Computed values

Task: estimate the RPA@r2SCAN result for PbSnS₂ in P4/mmm.
Answer: enthalpy of formation -0.59 eV per atom

Task: estimate the MS2 result for MgZrIrCo in F-43m (remark: doubtful: it includes the strain energy of another functional's geometry).
Answer: enthalpy of formation -0.48 eV per atom

Q: What does PBEsol+D3 give for ordered ZnS₀.₄Te₀.₆ in Imm2?
A: The enthalpy of formation is -0.43 eV per atom.

Q: What does HSE06 give for KLiSe6At2 in R3?
A: The enthalpy of formation is -0.35 eV per atom.

Task: estimate the TPSS result for CdPbSTe in Pmm2.
Answer: enthalpy of formation -0.38 eV per atom

Task: estimate the AM05 result for TaNi₅ in Cmmm (remark: doubtful: it includes the strain energy of another functional's geometry).
Answer: enthalpy of formation -0.25 eV per atom

Q: What does PBEsol give for In₃AlGa₂Sb₆ in P31m?
A: The enthalpy of formation is -0.07 eV per atom.

Q: What does SCAN+rVV10 give for Cd₂Mg₅O₇ in R3m (remark: doubtful: it includes the strain energy of another functional's geometry)?
A: The enthalpy of formation is -2.41 eV per atom.

Task: estimate the HSE06 result for In₂B₃As₂Sb₃ in R3m.
Answer: enthalpy of formation 0.24 eV per atom

Task: estimate the r²SCAN result for LiZnAs in P4/nmm.
Answer: enthalpy of formation -0.56 eV per atom

Task: estimate the r2SCAN+rVV10 result for Mn₃Pt in P6₃/mmc (remark: doubtful: a missing or small moment may come from starting with too little spin, or none).
Answer: enthalpy of formation 0.08 eV per atom

Q: What does HSE06 give for HfZn₃ in Pm-3m?
A: The enthalpy of formation is -0.18 eV per atom.

Q: What does r²SCAN give for WHfVO6 in P312 (remark: not the ground state)?
A: The enthalpy of formation is -2.78 eV per atom.

Q: What does HSE06 give for Cr₆N in P-31m?
A: The enthalpy of formation is 1.04 eV per atom.

Task: estimate the PET-OMat-S (machine-learned potential) result for Nb₂AgC in P6₃/mmc.
Answer: enthalpy of formation -0.25 eV per atom

Q: What does r2SCAN+rVV10 give for Co2NiAl3 in C2/m?
A: The enthalpy of formation is -0.35 eV per atom.

Task: estimate the r2SCAN+rVV10 result for Mg₂PtAg in Fm-3m.
Answer: enthalpy of formation -0.56 eV per atom

Q: What does PBEsol give for Ac4Se3SCl4 in P-43m?
A: The enthalpy of formation is -2.28 eV per atom.

Task: estimate the mBEEF result for Na₂In₃Br₄Cl in C2/m (remark: doubtful: it includes the strain energy of another functional's geometry).
Answer: enthalpy of formation -1.20 eV per atom

Task: estimate the SCAN result for CaZnOSe in P6₃mc (remark: doubtful: it includes the strain energy of another functional's geometry).
Answer: enthalpy of formation -2.00 eV per atom

Q: What does MACE-MPA-0 (machine-learned potential) give for YRh₂Sn in I4/mmm (remark: doubtful: it relaxed to a cell whose proportions differ from the given one's by over 8%)?
A: The enthalpy of formation is -0.80 eV per atom.

Task: estimate the PET-OMat-S (machine-learned potential) result for MgHg2MnTe4 in P-4m2 (remark: not the ground state).
Answer: enthalpy of formation -0.33 eV per atom

Task: estimate the LDA result for Hf₅SnSe₁₂ in F222 (remark: doubtful: it includes the strain energy of another functional's geometry).
Answer: enthalpy of formation -1.07 eV per atom

Task: estimate the rVV10 result for P2Se3 in P-3m1.
Answer: enthalpy of formation 0.09 eV per atom